First-principles data

Q: What does r²SCAN+rVV10 give for a freestanding (010)-oriented antipolar Pbca ZrO2 thin film with a thickness of 6 cation layers (indexed with a = 10.1 Å, b = 5.3 Å, c = 5.1 Å, clean slab biaxially strained by +3%) (remark: the same calculation in HSE06 missed its lab check; it may have no barrier to the lower form; only metastable; the k-mesh can miss a band edge)?
A: The ionisation energy (from the bulk band edge, mean of both faces) is 8.12 eV.

Q: What does HSE06 on r²SCAN+rVV10 geometries give for a freestanding (100)-oriented antipolar Pbca HfO2 thin film with a thickness of 6 cation layers (indexed with a = 10.0 Å, b = 5.2 Å, c = 5.0 Å, clean slab biaxially strained by -3%) (remark: not checked against measurements; it may have no barrier to the lower form; only metastable; the k-mesh can miss a band edge)?
A: The ionisation energy (mean of both faces) is 8.50 eV, the electron affinity (mean of both faces) is 3.21 eV and the calculated band gap (counting any surface states) is 5.29 eV.

Task: estimate the one-shot HSE06 on r²SCAN+rVV10 orbitals and geometries result for an unsupported (100) nanosheet comprising 2 cationic layers of orthorhombic Pca21-Hf0.5Zr0.5O2 (polar axis along c, alternating Hf and Zr planes, clean surfaces labeled by the as-cut polarization) (remark: not checked against measurements; the film left that phase as it relaxed, and what it became depends on the search; the k-mesh can miss a band edge).
Answer: ionisation energy (polarization's positive face) 8.35 eV, ionisation energy (polarization's negative face) 8.35 eV, electron affinity (polarization's positive face) 2.79 eV, electron affinity (polarization's negative face) 2.80 eV and calculated band gap (counting any surface states) 5.56 eV